Simulation summary

Formula; Theory; Remark; High-frequency dielectric constant; Static relative permittivity
glassy Ga0.43Sn0.42Zn0.09Al0.06O1.67; r2SCAN+rVV10; a learned potential made the glass; 3.88; 13.1
glassy ZnSnInOx (Zn:Sn:In = 38:33:29); r2SCAN+rVV10; a learned potential made the glass; 4.38; 16.6
glassy Si0.61B0.28Al0.11O1.81; r2SCAN+rVV10; "a learned potential made the glass; the cells have voids"; 2.24; 4.27
amorphous Ti59Al29Ta12 oxide; r2SCAN+rVV10; a learned potential made the glass; 4.52; 19.5
glassy Te-As (40 at.% As, balance Te); r2SCAN+rVV10; a learned potential made the glass; 16.4; 29.0
glassy Mg0.29Zn0.29Ga0.23Hf0.19O1.3; r2SCAN+rVV10; a learned potential made the glass; 3.63; 12.9
glassy silicon aluminum boron oxynitride (Si0.56Al0.24B0.2O0.729N0.701); r2SCAN+rVV10; a learned potential made the glass; 3.09; 6.92
amorphous Zr48Al31Hf21 oxynitride with 29% N; r2SCAN+rVV10; a learned potential made the glass; 5.10; 22.7
glassy InSnZnOx (In:Sn:Zn = 72:22:6); r2SCAN+rVV10; a learned potential made the glass; 4.43; 16.6
glassy As0.28Ge0.28Te0.23Se0.21; r2SCAN+rVV10; a learned potential made the glass; 13.4; 19.4
glassy Al0.43Y0.38Hf0.19O1.6; r2SCAN+rVV10; a learned potential made the glass; 3.53; 14.6
amorphous Al53Y47 oxynitride with 35% N; r2SCAN+rVV10; a learned potential made the glass; 4.05; 15.6
glassy Se0.73Si0.27; r2SCAN+rVV10; a learned potential made the glass; 4.71; 5.78
glassy Si0.92P0.08O2.04; r2SCAN+rVV10; a learned potential made the glass; 2.13; 3.85
amorphous Si52Al20Na16B12 oxide; r2SCAN+rVV10; a learned potential made the glass; 2.18; 5.17
amorphous As19S44Se37; r2SCAN+rVV10; a learned potential made the glass; 6.18; 7.61
glassy Sn0.58Ga0.3W0.12O1.97; r2SCAN+rVV10; a learned potential made the glass; 4.18; 14.2
glassy Ta0.68Hf0.32O2.34; r2SCAN+rVV10; a learned potential made the glass; 4.07; 16.6
glassy Te0.38Se0.35Ge0.21Sn0.06; r2SCAN+rVV10; a learned potential made the glass; 10.9; 19.6
glassy Zr0.5Bi0.25W0.25O2.12; r2SCAN+rVV10; a learned potential made the glass; 4.44; 22.4
an amorphous solid of 49.0% Na2O, 1.0% La2O3, 50.0% B2O3 by moles; r2SCAN+rVV10; a learned potential made the glass; 2.23; 6.34
glassy Zr0.45Hf0.36Mg0.19O1.81; r2SCAN+rVV10; a learned potential made the glass; 4.34; 22.9
amorphous Zr55Hf21Ba17Sc7 oxide; r2SCAN+rVV10; a learned potential made the glass; 4.21; 19.8
glassy Hf0.71Ti0.29Ox; r2SCAN+rVV10; a learned potential made the glass; 4.67; 21.3
glassy Te0.54Si0.46; r2SCAN+rVV10; a learned potential made the glass; 9.11; 11.2
glassy Ti0.71Ta0.16Zr0.13O2.08; r2SCAN+rVV10; a learned potential made the glass; 5.18; 24.6
glassy Te0.56Si0.44; r2SCAN+rVV10; a learned potential made the glass; 9.49; 12.4
glassy Se0.87P0.13; r2SCAN+rVV10; a learned potential made the glass; 7.93; 12.3
glassy ZnSnInOx (Zn:Sn:In = 63:22:15); r2SCAN+rVV10; a learned potential made the glass; 4.32; 14.0
amorphous Ge14S67Se19; r2SCAN+rVV10; a learned potential made the glass; 4.81; 5.66
glassy S0.76Si0.24; r2SCAN+rVV10; a learned potential made the glass; 3.78; 4.61
glassy Hf0.33Al0.29La0.25Zr0.13O1.73; r2SCAN+rVV10; a learned potential made the glass; 3.88; 17.7